Calculated properties

According to BEEF-vdW on rescaled rev-vdW-DF2 geometries, W(100) with one W atom 3.1 Å below the surface replaced by C (C relaxes off the site) (remark: the same calculation in rev-vdW-DF2 missed its lab check on pure metals) has a substitution energy (C taken from gaseous CH4 minus 2 H2, W returned to solid W) of 4.30 eV and a segregation energy (from the like site 4.6 Å deep, negative if this site is favored) of -0.03 eV.
At the PBEsol ΔSCF on r²SCAN+rVV10 geometries level, a surface Ir atom (bonded to O and 9 Ir; 1.2 Å below the surface's top heavy atom; one of 12 alike) of Ir(111), with a quarter layer of O in fcc hollows (2×2) shows a core-level Ir 4f7/2 binding energy (from the Fermi level, calibrated to one measured line) of 60.71 eV and a core-level Ir 4f7/2 binding-energy shift (relative to the substrate's own line) of -0.10 eV.
At the r²SCAN+rVV10 level, Mg_As in As2 Se3 in C2/m, No. 12 (on the 4i site with 6 Se neighbours at a mean 2.68 Å) shows a Bader charge of the Mg atom (defect charge -1) of 1.67 e.
At the r²SCAN on r²SCAN+rVV10 geometries level, a surface Co atom (bonded to 9 Co, and to C of the adsorbate; level with the adsorbate-free surface's top heavy atom; one of 6 alike) beside reacted Mo(CO)6 (split into C5MoO5 (on Co) and CO (on Co)) on bare Co(0001) (coverage 1.19 per nm²) (remark: other products may be lower) shows a Bader charge of Co (ground state) of 0.10 e, a Bader charge of Co (with the core hole, counting its charge) of -0.02 e, a local spin moment of Co (ground state) of 1.72 μB, a local spin moment of Co (with the core hole) of 0.39 μB and a range of the initial-state Co 2p3/2 shifts over the like atoms (highest less lowest) of 0.12 eV.
At the LAK ΔSCF on r²SCAN geometries level, an Al atom (bonded to 4 O at 1.75 to 1.78 Å; 3.0 Å into the amorphous Al2O3 from the electrode's outer plane) in a stack of amorphous Al2O3 capacitor with W(110) electrodes and 6.2 excess O atoms per nm² (remark: atoms' shifts narrowly missed their lab check; one small model of the interface; the stack has a lower, rebuilt form; the shift's zero is unsure by a few tenths of an eV; the frozen core made Al's shifts 12% off in test molecules) shows a core-level Al 2p binding-energy shift (relative to the mean line 3 to 5.5 Å from the metal in the amorphous Al2O3) of -0.05 eV.
According to r²SCAN+rVV10, the reaction Si-H + H2 → Si-H + H2 of one molecule with one Si-H bond in hydrogenated amorphous silicon carbide (SiC:H) with 42% H (modelled as Si40C44H60) (at one 1.5 Å bond picked as typical, with the attacked Si bonded to 1 H and 3 C, and the leaving H to 1 Si) (remark: this method missed its lab check on reaction energies; the glass is a bond-switching model; an exchange, so it measures only a rearrangement of the glass) has a free energy of reaction (each gas at 1 bar, with the by-product removed to the gas, 25 °C) of 0.00 eV, a free energy of reaction (each gas at 1 bar, with the by-product removed to the gas, 400 °C) of 0.00 eV and a free energy of reaction (each gas at 1 bar, with the by-product removed to the gas, 900 °C) of 0.00 eV.
At the RPBE//r²SCAN+rVV10 level, the reaction Mo(cht)(CO)3 → C10H7MoO3* + H* (by C-H scission; Mo(cht)(CO)3 = tricarbonyl(cycloheptatriene)molybdenum) on bare Ru(0001) (1.01 nm² cell) (remark: r2SCAN+rVV10 missed its lab check on barriers) shows a transition-state energy (relative to the separated reactants) of -0.49 eV.
According to r²SCAN, a Ga atom (bonded to 5 O; 3.86 Å from the defect) at interstitial H (charge +1; as a hydroxyl; nearest metals Ga at 2.3 Å, Ga at 2.4 Å, Ga at 2.4 Å, Ga at 2.8 Å and Ga at 3.0 Å) in non-crystalline Ga2O3 (remark: such values missed their lab check; a learned potential made the glass) has a quadrupole coupling C_Q of ⁷¹Ga of -19.4 MHz and a field-gradient asymmetry η of 0.67.
According to DD-PBE0 on HSE06 geometries, a vacancy of Zr in HfZrO4 in Pc (polar orthorhombic phase, Hf and Zr in alternate (001) planes, charge -3, spin 1/2, about C1 symmetry, nucleus: Zr with 7 O at 2.01 to 2.28 Å, 2.13 Å from the atom with the most spin) (remark: this charge is never the stable one) has a quadrupole coupling eQVzz/h of ⁹¹Zr of 28.9 MHz and a net spin on the atom (in its Voronoi cell) of -0.012 electrons.
According to PBEsol ΔSCF on r²SCAN geometries, In_As in CuAu-I ordered InGaAs2 (In and Ga in alternate (001) planes (the real alloy is mostly random), charge 0, atom: As with 2 Ga at 2.51 Å and 2 In at 2.69 to 2.74 Å, 3.9 Å from the defect) (remark: such values missed their lab check; one k-point can split like atoms by about 0.3 eV) has a core-level As 3d binding-energy shift (relative to the perfect crystal) of 0.11 eV.
According to HSE06, W on In's site next to a vacancy of Ga in InGaZnO4 in P2/m (Ga and Zn ordered in rows, charge +1, spin 1/2, on the In site with 6 O at a mean 2.19 Å, about C1 symmetry, nucleus: Ga with 5 O at 1.81 to 2.15 Å, 2.15 Å from the atom with the most spin) (remark: not fully relaxed; the isotropic part lacks core polarization) has a principal ⁶⁹Ga hyperfine value (smallest in size) of -45.9 MHz, a principal ⁶⁹Ga hyperfine value (middle in size) of -46.2 MHz and a principal ⁶⁹Ga hyperfine value (largest in size) of -48.5 MHz.
At the PBEsol on r²SCAN geometries level, zirconium vacancy in amorphous Cu50Zr50 (mean over sites) (remark: not checked against measurements; a learned potential made the glass; only 1 site gave a value; sites were chosen for an easy hop of the host's atom) shows a formation energy (against bulk Zr) of 2.31 eV.
At the rev-vdW-DF2 level, an adlayer of Me-amd on Rh(111) (1.01 nm² cell, Me-amd: N,N'-dimethylacetamidinate) (remark: not checked against measurements) shows a mean formation energy per adsorbate (1.0 per nm², against CH4(g), NH3(g) and H2(g)) of 2.96 eV, a mean formation energy per adsorbate (2.0 per nm², against CH4(g), NH3(g) and H2(g)) of 3.04 eV, a mean formation energy per adsorbate (3.0 per nm², against CH4(g), NH3(g) and H2(g)) of 3.17 eV and a mean formation energy per adsorbate (4.0 per nm², against CH4(g), NH3(g) and H2(g)) of 3.56 eV.
At the r²SCAN level, surface V_Pd on Pd2Si(11-20) (Fe2P prototype, Pd termination) (ideal cut, lowest-energy termination) (remark: not checked against measurements; this ideal face wouldn't be stable in equilibrium; the crystal distorts easily, so it may depend on the cell) shows an effective formation energy (against the bulk, stoichiometric crystal at 300 °C) of 0.08 eV.
At the scalar-relativistic PBE0 level, an isolated neutral Ag–I atom pair (lowest electronic state found, relative to the separate atoms) (remark: not checked against measurements) shows an interaction energy (0.8 Å apart) of 698.5 eV, an interaction energy (0.9 Å apart) of 445.8 eV, an interaction energy (1 Å apart) of 282.7 eV, an interaction energy (1.1 Å apart) of 178.6 eV, an interaction energy (1.2 Å apart) of 113.2 eV and an interaction energy (1.3 Å apart) of 72.12 eV.
At the HSE06-D3(BJ)//r²SCAN+rVV10 level, the reaction Ni(acac)2* → Ni(acac)2(g) at the added Ni atom (originally bonded to 4 Cl) on NiCl2(10-14) with one added NiCl2 unit (1.44 nm² cell) (remark: not checked against measurements; another spin state is close in energy) shows a desorption energy of the etch product of 1.91 eV.
According to CCSD(T)//ωB97X-D3(BJ), the gas-phase reaction e + TaF3(OH) → OH⁺ + TaF3 + 2e (remark: not checked against measurements) has a thermochemical threshold energy at 0 K of 17.57 eV.
At the r²SCAN-D4//ωB97X-D3(BJ) level, the gas-phase dissociative ionization e⁻ + BCl2(OMe) → BCl2⁺ + OCH3 + 2 e⁻ (remark: not checked against measurements) shows a thermochemical threshold energy at 0 K of 12.92 eV.
According to RPBE on rescaled r²SCAN geometries, an isolated 1.76 nm thick (11-20) slab of N1 Ta1 in P-6m2, No. 187 (12 atomic layers) (remark: not checked against measurements) has an excess energy over the bulk crystal (0 K) of 0.220 eV/atom and an excess energy per nominal surface area (0 K) of 2.84 J/m².
At the BEEF-vdW on rev-vdW-DF2 geometries level, an ordered monolayer of the thiol C11H24S (R-SH → RS* + H*, R = undecyl, H* on a surface anion) on clean monoclinic ZrO2(-111) (4.51 molecules per nm², 2 per cell) (remark: this kind of calculation missed its lab check; such changes were mostly too negative; protons moved, so the layer isn't quite the equation's product) shows a change in work function on coating (the step in the vacuum level, with no band bending) of -0.61 eV.
According to GGA-PBEsol, the band of the bend of OH bonded to Si (2 modes per cell) at the reacting site after the step O-H* + Si(nPr)(OMe)3 → O-Si(nPr)(OMe)2* + MeOH on amorphous SiO2 slab bearing 4.1 OH per square nanometer of surface (1.5 nm² cell) (remark: such values missed their lab check in r2SCAN+rVV10; one small patch, and a learned potential made the glass; the product may have lower forms) has a harmonic wavenumber (intensity-weighted mean) of 1059 cm-1.
According to DLPNO-CCSD(T)/CBS//B3LYP-D4 plus ωB97M-V/SMD solvation with no outer waters and a literature proton hydration energy, the acid dissociation [VO2(C3H4O4)(H2O)3]⁺(aq) ⇌ [VO(C3H2O4)(OH)(H2O)2](aq) + H2O + H⁺(aq) (ligand, in any protonation state: malonate) (remark: the same calculation in ωB97M-V/SMD missed its lab check; the method's mean absolute error on like measurements is 4.4 log units) has a pKa at 25 °C of -0.5.
At the a collision-limit estimate on CCSD(T)//PBE0-D3(BJ) with Lindemann falloff level, the gas-phase reaction SiCl3CH3 → SiCl2CH3 + Cl (remark: not checked against measurements) shows a log10 of an upper bound on the rate constant in s⁻¹ (300 °C, in 100 Pa of N2) of -24.6.
According to RPBE on rescaled rev-vdW-DF2 geometries, S in place of one Al atom in the top plane of the Al-terminated RuAl(100) surface (remark: the same calculation in rev-vdW-DF2 missed its lab check on pure metals) has a substitution energy (S taken from gaseous H2S minus H2, Al returned to solid Al) of 0.38 eV and a segregation energy (from the like site 5.8 Å deep, negative if this site is favored) of -1.62 eV.